Simulation summary

| Compound | Symmetry | System | Functional | Δω_harm (¹⁶O → ¹⁸O at an O site 0.97 Å from the defect H) [cm⁻¹] |
|---|---|---|---|---|
| o-hafnia | Pca2₁ | Sc(Hf)–Hᵢ complex, charge 0, C1 symmetry, local vibrational mode: the 2nd highest of 3, a bend or wag of H across its bond to O | r2SCAN | -1.9 |